* pristine α-Al₂O₃(0001), ordered monolayer of the phosphonic acid C6H7O3P (R-PO(OH)2 → RPO3H* + H*, R = phenyl, H* on a surface anion), 5.11 molecules per square nanometre, with 2 in the computational cell: rev-vdW-DF2 (remark: this kind of calculation missed its lab check; protons moved, so the layer isn't quite the equation's product; includes a rearrangement of the surface) SAM thickness (uncoated surface's top atom to molecules' top atom, H atoms excluded) 7.1 angstrom